With r²SCAN ΔSCF, we obtain for an O atom (of a hydroxyl; neighbours Ga at 1.88 Å (which has 4 O), Zn at 2.27 Å (5 O); H at 0.983 Å; 0.98 Å from the defect) at interstitial H (charge -1; as a hydroxyl; nearest metals Zn at 2.2 Å, Ga at 2.4 Å, Ga at 2.6 Å, In at 2.7 Å and Ga at 3.1 Å) in amorphous InGaZnO4 (remark: a learned potential made the glass; the structure isn't a minimum in HSE06; metals trap two of the electrons, and in HSE06 such forms are almost never as stable as charge +1; includes a lasting rearrangement of the glass; without the cell's charged background, about 0.2 eV higher per unit of positive charge) a core-level O 1s binding-energy shift (relative to its element's mean in the defect-free film) of 1.19 eV.